Simulation summary

Mo₂Mg₄O₉ [P-3c1] | r2SCAN+rVV10 | ΔHf: -2.59 eV/atom
4H-silicon carbide [P6₃mc] | a search for surface states (r2SCAN) (remark: may differ on a face or cut of like energy) | calculated surface Eg with a semi-local functional: 1.26 eV